First-principles data

crystal	symmetry	system	functional	height above the unrelaxed terrace [Å]	shortest Sn-Cu distance [Å]
Cu	Fm-3m	solute Sn on the (111) surface, unreconstructed, with the A step (close-packed, with a square microfacet), on the vicinal (557) surface with terraces 12.4 Å wide, one Sn per 7.6 Å of step, with Sn in place of a top-layer Cu atom in the terrace's middle	DFT-PBEsol	0.52	2.62